DFT results

1. Li2GeWO6 (space group P4/m): PET-MAD-S 1.6 (machine-learned potential) bulk modulus B_0 167 GPa
2. Hf2ZrBC2 (space group No. 156): PET-OMAD-S (machine-learned potential) bulk modulus B_0 202 GPa